K4NiP2S8 (space group P-1) by r²SCAN+rVV10 → electron band mass 4.00 mₑ